1. Au5Al (P-62m): HSE06 hybrid DFT mean density of states in a window of roughly ±0.2 eV centred on E_F 0.246 states/eV per atom
2. LaCuTe (P-6m2): HSE06 hybrid DFT mean density of states in a window of roughly ±0.2 eV centred on E_F 0.105 states/eV per atom
3. Ca2Al3Ge (P-6m2): revTPSS mean density of states in a window of roughly ±0.2 eV centred on E_F 0.478 states/eV per atom
4. Mg4HfAg (P4/mmm): DFT-LDA mean density of states in a window of roughly ±0.2 eV centred on E_F 0.570 states/eV per atom
5. Ag2CuAl4 (P4/mmm): DFT (PBEsol) mean density of states in a window of roughly ±0.2 eV centred on E_F 0.285 states/eV per atom
6. Sr2SnGaSi (Pm): DFT (PBEsol) mean density of states in a window of roughly ±0.2 eV centred on E_F 0.462 states/eV per atom, Hill-averaged shear modulus G_H 27.27 GPa, isotropic Young's modulus in the Voigt–Reuss–Hill (VRH) scheme 67.41 GPa, Poisson's ratio (Voigt–Reuss–Hill average) 0.236, polycrystalline longitudinal elastic wave velocity v_l 4.032 km/s, aggregate shear-wave velocity V_S 2.370 km/s
7. CdLaCuGa2 (I-4m2): AM05 mean density of states in a window of roughly ±0.2 eV centred on E_F 0.391 states/eV per atom
8. Sb2S (P4/nmm): M06-SX mean density of states in a window of roughly ±0.2 eV centred on E_F 0.314 states/eV per atom
9. Y3TaN4 (Cmmm), cell parameters taken from Sc3TaN4: HSE06 hybrid DFT mean density of states in a window of roughly ±0.2 eV centred on E_F 0.162 states/eV per atom
10. Co2AlSi2 (P-3m1), +1.5% biaxial strain in the (10-10) plane, other dimensions held: HSE06 hybrid DFT mean density of states in a window of roughly ±0.2 eV centred on E_F 0.224 states/eV per atom, strain energy per atom 8.413 meV atom⁻¹, mean biaxial stress (tension positive) 7.274 GPa
11. Sc4Sb3Se (Pm-3m): HSE06 hybrid DFT mean density of states in a window of roughly ±0.2 eV centred on E_F 0.243 states/eV per atom
12. LaPdZnGe2 (I-4m2): WC mean density of states in a window of roughly ±0.2 eV centred on E_F 0.248 states/eV per atom